First-principles data

According to r2SCAN+rVV10, K3Tm2BiSe6 (C2/m) has a potassium 3p occupation number per atom of 6.0, a VBM-referenced center of mass of the occupied K 3p partial DOS of -13.19 eV, a thulium 5d occupation number per atom of 1.8, a bismuth 6s occupation number per atom of 2.0, a VBM-referenced center of mass of the occupied Bi 6s partial DOS of -9.64 eV and a bismuth 6p occupation number per atom of 2.2.

According to r2SCAN, TiCoNi (P-3m1) has a titanium 3d occupation number per atom of 3.0, a Ti 3d-band center vs. E_F (occupied states) of -2.46 eV, a cobalt 3d occupation number per atom of 7.8, a Co 3d-band center vs. E_F (occupied states) of -2.48 eV, a nickel 3d occupation number per atom of 8.8 and a Ni 3d-band center vs. E_F (occupied states) of -2.35 eV.

At the r2SCAN level, Zn2VO3(PO4) (Cm, no. 8) shows a zinc 3d occupation number per atom of 9.9, a VBM-referenced center of mass of the occupied Zn 3d partial DOS of -4.23 eV, a vanadium 3d occupation number per atom of 2.9, a VBM-referenced center of mass of the occupied V 3d partial DOS of -3.68 eV, a phosphorus 3p occupation number per atom of 1.0 and a VBM-referenced center of mass of the occupied P 3p partial DOS of -5.45 eV.

According to r2SCAN, Sr2Cu3ZnGa4 (P-4m2) has a copper 3d occupation number per atom of 9.7, a Cu 3d-band center vs. E_F (occupied states) of -3.17 eV, a zinc 3d occupation number per atom of 9.9, a Zn 3d-band center vs. E_F (occupied states) of -7.46 eV, a gallium 4s occupation number per atom of 1.5 and a Ga 4s-band center vs. E_F (occupied states) of -6.16 eV.

According to r2SCAN+rVV10, Rb4HgCl6 (R-3c, no. 167) has a rubidium 4p occupation number per atom of 6.0, a VBM-referenced center of mass of the occupied Rb 4p partial DOS of -8.75 eV, a mercury 5d occupation number per atom of 10, a VBM-referenced center of mass of the occupied Hg 5d partial DOS of -4.96 eV, a chlorine 3p occupation number per atom of 5.7 and a VBM-referenced center of mass of the occupied Cl 3p partial DOS of -1.15 eV.

According to r2SCAN+rVV10, BaAlAs2 (Immm, no. 71) has a barium 5p occupation number per atom of 6.0, a Ba 5p-band center vs. E_F (occupied states) of -13.03 eV, an aluminum 3p occupation number per atom of 1.9, an arsenic 4s occupation number per atom of 1.6, an As 4s-band center vs. E_F (occupied states) of -10.21 eV and an arsenic 4p occupation number per atom of 4.1.

According to r2SCAN+rVV10, C22H16N2O14 (P-1, no. 2) has a carbon 2p occupation number per atom of 2.5, a VBM-referenced center of mass of the occupied C 2p partial DOS of -4.96 eV, a hydrogen 1s occupation number per atom of 0.6, a VBM-referenced center of mass of the occupied H 1s partial DOS of -6.41 eV, an oxygen 2p occupation number per atom of 4.7 and a VBM-referenced center of mass of the occupied O 2p partial DOS of -3.41 eV.

At the r2SCAN level, MoRuRhPt (Pmmm, no. 47) shows a platinum 5d occupation number per atom of 8.7 and a Pt 5d-band center vs. E_F (occupied states) of -4.58 eV.